Within LAK on r2SCAN geometries, an H atom (neighbours Ga at 1.56 Å (which has 3 O); nearest O at 2.65 and 2.67 Å) at an O vacancy holding two H (charge 0; as two H on metals; the missing O was bonded to 1 Ga and 2 Zn; nearest metals Ga at 1.8 Å, Zn at 2.0 Å, Zn at 2.8 Å, In at 2.9 Å and Ga at 3.7 Å) in amorphous InGaZnO4 of low density (4.75 g/cm³) (remark: such values missed their lab check, which had only other elements; a learned potential made the glass) is found to have a ²H quadrupole coupling constant C_Q of 0.077 MHz and an EFG asymmetry parameter η of 0.02.